First-principles data

At the DFT (PBEsol) level, NaGeBiTe₃ [P3m1, No. 156] shows a directional harmonic mean hole mass ⟨1/m_h*⟩⁻¹ of 0.410 m_e, a polycrystalline shear modulus in the Voigt-Reuss-Hill approximation of 20.89 GPa, an E_VRH of 52.36 GPa, an elastic stiffness coefficient c11 of 71.91 GPa and an elastic stiffness coefficient c12 of 18.61 GPa.

At the hybrid DFT (HSE06) level, MgLa₂Li₃Al₄ [P-4m2, No. 115] (lattice fixed to that of MgLa₂Zn₃Al₄) shows a calculated E_g of 0.00 eV.

According to TASK, Pd2Ni3GeSi3 [Amm2] has a calculated E_g of 0.00 eV.

At the rMS-RPBEl level, Co₃Ni₇ [Amm2, No. 38] (uniaxial strain ε = -1% along [100]) shows a density of electronic states g(E) within roughly 0.2 eV on either side of the Fermi level of 0.895 states/eV per atom, a spin polarization around the Fermi energy of -67.17 % and a highest spin magnetic moment among all atomic sites of 1.859 μ_B.

According to DFT (LDA), 1T-tantalum ditelluride [P-3m1, No. 164] has a density of electronic states g(E) within roughly 0.2 eV on either side of the Fermi level of 0.584 states/eV per atom and a Fermi velocity averaged over the Fermi surface of 5.361 10⁵ m/s.

At the DD-r²SCANH level, YbBiO₄ [I4₁/amd, No. 141] (remark: 4f levels left out) shows a calculated direct gap E_g,dir of 2.853 eV.

According to hybrid DFT (HSE06), Y₄Rh₂Co₂BC [I4/mmm, No. 139] has a density of electronic states g(E) within roughly 0.2 eV on either side of the Fermi level of 0.335 states/eV per atom, a spin polarization around the Fermi energy of 3.82 % and a highest spin magnetic moment among all atomic sites of 1.535 μ_B.

At the r²SCAN+D3(BJ) level, AlInS₃ [R3m, No. 160] shows a cell volume per atom of 21.4 A^3/atom.

At the hybrid DFT (HSE06) level, Ta₂Ru [P-3m1, No. 164] shows a formation enthalpy of -0.44 eV/atom.

According to DFT (PBEsol), FeSeO [P2₁/c, No. 14] (under 20 GPa pressure) has a calculated E_g of 0.46 eV.

According to PET-OMAD-S (machine-learned potential), MgAg₂SnS₄ [I222, No. 23] has a cell volume per atom of 21.9 A^3/atom.

According to BEEF-vdW, Co₆NiTa₂V₂ [P3m1, No. 156] has a density of electronic states g(E) within roughly 0.4 eV on either side of the Fermi level of 1.005 states/eV per atom.